First-principles data

We ran DFT-r2SCAN on a missing sulfur atom paired with a missing sulfur atom in 2H-moly disulfide (P63/mmc) (2H structure, lattice parameters fixed at measured values, net charge 0) (remark: such values missed their lab check, which had only other elements) and found that its initial-state Mo 3d binding-energy shift from the perfect crystal (one atom 1.6 Å from the defect's centre) is -0.03 eV, its initial-state Mo 3d binding-energy shift from the perfect crystal (mean over 2 atoms 1.7 Å from the defect's centre) is -0.03 eV, its initial-state S 2p binding-energy shift from the perfect crystal (mean over 12 atoms 3.4 Å from the defect's centre) is 0.10 eV and its initial-state S 2p binding-energy shift from the perfect crystal (one atom 5.0 Å from the defect's centre) is -0.01 eV.